Simulation summary

## orthorhombic ordered SnS1.5Se0.5 [Imm2, #44], +2.4% axial strain in the [100] direction
GLLB-SC results
conduction-band effective mass: 0.43 m0

## monoclinic CdMgO3Zn [P21, #4], +3% (001) biaxial strain, out-of-plane dimension fixed
DFT-PBEsol results
remark: doubtful: it relaxed to a cell whose proportions differ from the given one's by over 8%
conduction-band effective mass: 0.19 m0

## orthorhombic O6Si2Ti [C222, #21], keeping the Si2GeO6 lattice
DFT-r2SCAN results
remark: doubtful
conduction-band effective mass: 3.58 m0

## tetragonal ordered Sn0.5Si0.5O2 [I41md, #109], (001) in-plane biaxial strain of -1.2%
r2SCAN+rVV10 results
conduction-band effective mass: 0.30 m0

## orthorhombic ordered Sn0.5Ge0.5O2 [Pnc2, #30]
DFT-PBEsol results
conduction-band effective mass: 0.18 m0

## delafossite copper aluminum dioxide [R-3m, #166]
DFT-PBE results
conduction-band effective mass: 0.68 m0

## rhombohedral cadmium dichloride [R-3m, #166], (0001) in-plane biaxial strain of +1%
revPBE+D3(BJ) results
conduction-band effective mass: 0.37 m0

## rhombohedral ordered Ga0.5Al1.5O3 [R3, #146], shear strain of +5.4% between the [11-20] and [0001] directions
DFT-PBEsol results
conduction-band effective mass: 0.38 m0

## trigonal ordered AlP0.5As0.5 [P3m1, #156], shear strain of +1.2% between the [0001] and [1-100] directions
DFT-PBE results
remark: doubtful
conduction-band effective mass: 0.41 m0

## monoclinic AlCu2InO4 [P2/m, #10], -2.4% (001) biaxial strain, out-of-plane dimension fixed
DFT-PBE results
conduction-band effective mass: 0.55 m0

## monoclinic Cs2NO6P [Pm, #6]
WC results
conduction-band effective mass: 1.11 m0

## orthorhombic tin(II) oxide [Pmn21, #31], (010) in-plane biaxial strain of -1%
r2SCAN+rVV10 results
conduction-band effective mass: 0.34 m0

## MoS4Sn, freestanding sheet
DFT-PBE results
remark: doubtful: the gap is so narrow that the bands may be inverted
conduction-band effective mass: 0.85 m0

## LuAgV4O12 [P-1], -1% biaxial strain in the (001) plane
DFT-PBEsol results
remark: doubtful
conduction-band effective mass: 2.91 m0

## orthorhombic GeO8Si2Ti [Immm, #71], +2% (100) biaxial strain, out-of-plane dimension fixed
rSCAN results
conduction-band effective mass: 1.10 m0

## monoclinic Cd4SSe2Te [Pm, #6]
DFT-PBEsol results
remark: doubtful: the gap is so narrow that the bands may be inverted
conduction-band effective mass: 0.05 m0